YSc4N5 (space group I4/m), (110) surface, 5.1 Å film by PBE -> electron affinity 2.75 eV
wurtzite gallium phosphide, (101̄0) surface, 13.4 Å thick by PBE -> electron affinity 3.85 eV; vs experiment: GaP (cubic, F-43m): electron affinity = 4 eV
theta-alumina, (001) surface, 16.4 Å thick by PBE+D3(BJ) -> electron affinity 3.89 eV; vs experiment: Al2O3 (amorphous): electron affinity = 3 eV
tin disulfide, neutral S vacancy in a sheet, 36-atom supercell by PBE (remark: doubtful) -> electron affinity 5.36 eV
rock salt sodium fluoride (space group Fm3̄m), (001) surface, 7.0 Å thick by PW91 -> electron affinity 1.26 eV
cubic sodium selenoantimonate (space group I4̄3m), (001) surface, 18.5 Å thick by PBE -> electron affinity 4.52 eV
3R-MoS2 (space group R3m), sheet, 1 layer by optB86b-vdW -> electron affinity 4.29 eV; vs experiment: MoS2 (P63/mmc): electron affinity = 4 eV
Zr₄S₆TeSe, nanosheet by HSE06 -> electron affinity 5.00 eV
trigonal Ca₂PbF₆ (space group P3̄m1), (101̄0) surface, 10.4 Å thick by PBE0@PBE -> electron affinity 1.52 eV
orthorhombic magnesium silicon nitride, (010) surface, 13.0 Å thick by PBE+D3(BJ) -> electron affinity 2.60 eV
trigonal magnesium phosphide (space group P3̄m1), (112̄0) surface, 8.3 Å thick by PBEsol -> electron affinity 3.46 eV
antimony nitride, nanosheet by LDA (remark: doubtful: it relaxed to a cell whose proportions differ from the given one's by over 8%) -> electron affinity 3.24 eV
zinc-blende GaN (space group F-43m), (110) surface, 8.0 Å film by PBE0@PBE -> electron affinity 3.73 eV; vs experiment: GaN (wurtzite, P63mc): electron affinity = 4.1 eV (298 K)
monoclinic GeSi₂N₄ (space group P2₁/m), (010) surface, 7.5 Å thick by LDA -> electron affinity 5.17 eV
wurtzite SnC (space group P63mc), (11-20) surface, 7.1 Å film, hydrogen-capped by PBEsol -> electron affinity 2.17 eV
orthorhombic Mg₆SiSn₂ (space group Immm), (001) surface, 21.0 Å thick by TPSS -> electron affinity 3.84 eV
titanium dioxide(B) (space group C2/m), (100) surface, 11.7 Å thick by SCAN -> electron affinity 4.64 eV; vs experiment: TiO2 (rutile, P42/mnm): electron affinity = 4 eV (single crystal, derived from Au barrier height, assuming effective mass 9 m0, Au Schottky barrier)
monoclinic RbAuI₃ (space group C2/m), (010) surface, 11.8 Å thick by PBEsol -> electron affinity 5.08 eV
hexagonal Ga₃PAs₂ (space group P6₃mc), (101̄0) surface, 6.8 Å thick by RPBE -> electron affinity 3.53 eV
Mg3ZnCd2Te6 (space group Cm), (010) surface, 20.4 Å film by r2SCAN -> electron affinity 3.63 eV
monoclinic copper germanium sulfide, (010) surface, 17.0 Å thick by B3LYP -> electron affinity 4.35 eV
antifluorite lithium selenide, (110) surface, 17.0 Å thick by PBE -> electron affinity 2.13 eV
In4AlP3Sb2 (space group R3m), (11-20) surface, 4.3 Å film by r2SCAN -> electron affinity 3.56 eV
Ga₆TeSe₅, nanosheet by HSE06+D3(BJ) (remark: doubtful) -> electron affinity 3.41 eV
trigonal GaAl₂SbAs₂ (space group P3m1), (112̄0) surface, 8.4 Å thick by PBE -> electron affinity 4.07 eV
tetragonal PbSn₄Te₅ (space group I4/mmm), (110) surface, 6.4 Å thick by SCAN -> electron affinity 3.45 eV
monoclinic HZO (space group Pc), (010) surface, 10.1 Å thick by LDA -> electron affinity 3.79 eV
α-quartz germanium dioxide (space group P3₂21), (0001) surface, 9.5 Å thick by PBE -> electron affinity 4.59 eV
trigonal HfPt₂S₆ (space group P3̄1m), nanosheet, 1 layer thick by SCAN -> electron affinity 4.59 eV
AlCl3 (space group C2/m), sheet, 1 layer by LDA -> electron affinity 2.37 eV
trigonal Mg₂ZnSTe₂ (space group P3m1), (112̄0) surface, 6.5 Å thick by PBE+D3(BJ) -> electron affinity 3.37 eV
zinc-blende SiGe (space group F-43m), (110) surface, 5.9 Å film, hydrogen-capped by PBEsol -> electron affinity 3.23 eV